Simulation summary

formula, symmetry, system, functional, remark, result, expt.
BaLaIn4, "P6/mmm, No. 191", -, HSE06, doubtful: it relaxed to a cell whose proportions differ from the given one's by over 8%, maximum phonon frequency at Γ (simulation cell) 170.0 1/cm, -
wurtzite gallium monoarsenide, "P6_3mc, No. 186", -, PBEsol, -, maximum phonon frequency at Γ (simulation cell) 264.2 1/cm, -
Li3Au3H4F2, "Cm, No. 8", -, HSE06, -, maximum phonon frequency at Γ (simulation cell) 2193 1/cm, -
Sc3CuIn2, "P4/mmm, No. 123", -, PET-OMat-S (machine-learned potential), -, maximum phonon frequency at Γ (simulation cell) 231.5 1/cm, -
Li2MgCdBiSb, Pmm2, -, PET-MAD-S 1.6 (machine-learned potential), -, maximum phonon frequency at Γ (simulation cell) 311.5 1/cm; excess enthalpy over a mechanical mixture of P-4m2 Li2MgCdBi2 and P-4m2 Li2MgCdSb2 0.388 meV per atom, -
Ba3SrTaNbO9, "P3m1, No. 156", -, r2SCAN+D3(BJ)-ATM, -, maximum phonon frequency at Γ (simulation cell) 840.7 1/cm, -
RbK2Cu3Cl6, C2/m, -, optB88-vdW, -, maximum phonon frequency at Γ (simulation cell) 392.3 1/cm; excess enthalpy over a mechanical mixture of R-3m KCuCl2 and R-3m RbCuCl2 0.401 meV per atom, -
manganese monotelluride, "Cmc2_1, No. 36", uniaxially strained by +0.8% along [100], PBE0-1/3, -, maximum phonon frequency at Γ (simulation cell) 190.5 1/cm; highest spin magnetic moment among all atomic sites 4.675 μ_B; strain-induced change in total energy 0.237 meV per atom; uniaxial tensile stress (negative in compression) 0.291 GPa, "unstrained MnTe (NiAs type, P63/mmc): ordered moment 5 μB (for Mn)"
OsHBr6, "C2/m, No. 12", at 8 GPa, PET-OMat-S+D3(BJ) (machine-learned potential), -, maximum phonon frequency at Γ (simulation cell) 1153 1/cm, -
Fe2CoGe, "P4/mmm, No. 123", -, r²SCAN, doubtful, maximum phonon frequency at Γ (simulation cell) 291.1 1/cm, -
InAlBP3, "Cm, No. 8", -, PET-OMat-S (machine-learned potential), -, maximum phonon frequency at Γ (simulation cell) 681.8 1/cm, -
In4AlGaAs4Sb2, "P1, No. 1", -, r²SCAN, -, maximum phonon frequency at Γ (simulation cell) 336.8 1/cm; excess enthalpy over a mechanical mixture of Cm In2AlAs2Sb and Cm In2GaAs2Sb 0.596 meV per atom, -
Ir2Bi2SeS, "P2_1, No. 4", -, HSE06, -, maximum phonon frequency at Γ (simulation cell) 328.0 1/cm; excess enthalpy over a mechanical mixture of P213 IrBiSe and P213 IrBiS 10.46 meV per atom, -
yttrium digermanate, "P2_1/m, No. 11", -, r2SCAN+D3(BJ)-ATM, -, maximum phonon frequency at Γ (simulation cell) 892.4 1/cm, -
AgBiO2, "R-3m, No. 166", -, HSE06, -, maximum phonon frequency at Γ (simulation cell) 553.3 1/cm, -
aluminium nitride, "P4_2/mnm, No. 136", -, HSE06, -, maximum phonon frequency at Γ (simulation cell) 839.3 1/cm, -
YBO2S, "Cmc2_1, No. 36", -, r²SCAN, -, maximum phonon frequency at Γ (simulation cell) 1506 1/cm, -
wurtzite gallium mononitride, "P6_3mc, No. 186", -, r²SCAN, -, maximum phonon frequency at Γ (simulation cell) 696.7 1/cm, -
MgHg5S5Se, "Cm, No. 8", -, r²SCAN, -, maximum phonon frequency at Γ (simulation cell) 332.2 1/cm, -
cubic GeTe, Fm-3m, -, r²SCAN, -, maximum phonon frequency at Γ (simulation cell) 84.94 1/cm, -
Sr3P2, C2/m, -, HSE06, -, maximum phonon frequency at Γ (simulation cell) 289.2 1/cm, -
CoPt2, "C2/m, No. 12", -, MACE-MPA-0 (machine-learned potential), -, maximum phonon frequency at Γ (simulation cell) 203.1 1/cm, -
cubic distrontium silicide, -, -, r²SCAN, -, maximum phonon frequency at Γ (simulation cell) 223.2 1/cm, -
Pt2Co5NiGe4, "Fmm2, No. 42", -, MACE-MPA-0 (machine-learned potential), -, maximum phonon frequency at Γ (simulation cell) 308.2 1/cm; excess enthalpy over a mechanical mixture of P4mm PtNi3Ge2 and P4mm PtCo3Ge2 0.876 meV per atom, -